Computed values

We ran r2SCAN on Cs<sub>2</sub>CuF<sub>6</sub> (space group I4/mmm) and found that its calculated least direct gap is 0.31 eV.
When Mn<sub>2</sub>CrHf<sub>2</sub>N<sub>5</sub> (space group R3m) is calculated with r²SCAN+rVV10, the calculated least direct gap is 1.25 eV.
We ran HSE06 on HoO(OH) (space group R3m) (remark: 4f levels left out) and found that its calculated least direct gap is 6.62 eV.
When PaNiGa (space group F-43m) is calculated with HSE06, the calculated least direct gap is 0.54 eV.